DFT results

We ran HSE06 ΔSCF on r²SCAN+rVV10 geometries on a surface O atom (bonded to H and Si, and to W of the adsorbate; donating an H bond to O; level with the adsorbate-free surface's top heavy atom) beside intact adsorbed WOF4 on α-cristobalite SiO2(101) with 4.9 single silanols per nm² (coverage 0.61 per nm²) (remark: its lab check passed, but had no case like this) and found that its oxygen 1s ionisation energy referred to the adsorbate-free surface's vacuum level after calibration against a single measured line is 539.40 eV and its XPS chemical shift of O 1s from the substrate component is 1.45 eV.